First-principles data

At the r2SCAN level, an extra Rh atom in amorphous ZrO2 (Fermi level at mid-gap) (remark: not checked against measurements; a learned potential made the glass) shows a preferred charge state of 1 e.
At the HSE06 on r²SCAN geometries level, O on As's site at the perfect screw dislocation in GaAs (space group F-43m) (Burgers vector 1/2⟨110⟩, line along ⟨110⟩, core structure: glide set, reconstructed with a double period, one defect per 16.0 Å of line) (remark: not checked against measurements) shows a lowest-formation-energy charge state in the dislocation core, E_F at midgap of -1 e, an equilibrium charge state q in the bulk for E_F = E_VBM + E_g/2 of 1 e, a charge transition level ε(+1/-1) at the dislocation core, relative to the bulk VBM of 0.51 eV and a (+1/-1) transition level above the bulk valence band maximum for the defect in bulk material of 0.97 eV.
At the DD-PBE0 on r²SCAN geometries level, interstitial Mg in amorphous La2Si2O7 (E_F = E_g/2 above the VBM) (remark: not checked against measurements; a learned potential made the glass) shows a preferred charge state of 2 e.
According to PBEsol on r²SCAN geometries, an added Rh atom in a-SiBCN (8% H) (E_F = E_g/2 above the VBM) (remark: not checked against measurements; the glass is a bond-switching model; no lower charge was tried; the guest binds to a flaw of the glass in some cells) has a preferred charge state of -1 e.